Calculated properties

crystal & space group & system & method & remark & valence band maximum below the vacuum level [eV] \\
\hline
monoclinic HgZn₂Se₃(0 1 0) surface & Cc, #9 & - & DFT-r2SCAN & - & 5.8 \\
orthorhombic CdZnSb₂(0 0 1) surface & P2₁2₁2₁, #19 & - & r2SCAN+rVV10 & - & 4.6 \\
CaB₂O₄(I) & - & (0 0 1) slab & r2SCAN+rVV10 & - & 6.5 \\
orthorhombic Cd₂ZnTe₂S(1 0 0) surface & Cmc2₁, #36 & - & r2SCAN+rVV10 & - & 5.8 \\
calcite-type TiBO₃(101̄4) surface & - & - & DFT-r2SCAN & - & 4.1 \\
cubic Li₂CuSb(1 1 0) surface & F4̄3m, #216 & - & DFT-r2SCAN & - & 3.4 \\
monoclinic InGa₃N₄(0 1 0) surface & Cm, #8 & - & DFT-r2SCAN & - & 5.7 \\
rhombohedral K₄ZnBi₂(0001) surface & R3̄m, #166 & - & r2SCAN+rVV10 & - & 2.8 \\
trigonal BaCa₂P₂(101̄1) surface & P3̄m1, #164 & - & r2SCAN+rVV10 & - & 3.4 \\
K2Mg2Si2O7 & P-31m & (10-10) surface & DFT-r2SCAN & - & 4.3 \\
rhombohedral Y₃ScO₆(213̄4) surface & R3̄, #148 & - & r2SCAN+rVV10 & - & 4.8 \\
rhombohedral Ho₃CrO₆(213̄1) surface & R3̄, #148 & - & DFT-r2SCAN & 4f levels left out & 4.4 \\